DFT results

Task: estimate the r2SCAN meta-GGA result for CuO₅Se [P2₁2₁2₁].
Answer: maximum integrated spin magnetization within an atomic sphere 0.53 Bohr magnetons, mean spin-splitting energy over the uppermost 1 eV of the occupied bands 0.016 eV, mean spin-splitting energy over the first 1 eV of the unoccupied bands 0.012 eV and energy difference E_non-AM − E_AM between the most stable non-altermagnetic and altermagnetic orders 1.5 meV per magnetic atom